DFT results

* bare GaAs(110), surface Ga atom (bonded to 3 As, and to O of the adsorbate; 0.4 Å below the adsorbate-free surface's top heavy atom; one of 3 alike) beside reacted N2O (split into N2 (with no bond to the surface) and O (on Ga)), coverage 0.74 per nm²: r²SCAN+rVV10 (remark: other products may be lower) d_min(Ga–As) 2.45 Å, largest bond length d(Ga–As) 2.65 Å, length of the Ga-O bond to the adsorbed species 2.01 Å